First-principles data

α-cristobalite SiO2(101) with 4.9 single silanols per nm², band of the symmetric C-H stretch of CH3 bonded to Al (2 modes per cell) at the reacting site after the step Hf-O-H* + AlMe3 → Hf-O-AlMe2* + CH4 (earlier: HfCl4 binds at O-H and loses Cl as HCl, then H2O replaces the grafted group's Cl with OH, releasing HCl (three times)), 1.6 nm² cell / DFT (PBEsol) (remark: not checked against measurements; the product may have lower forms; rough, from few k-points) / per-cell infrared absorption intensity summed over x and y in the surface plane: 14 km/mol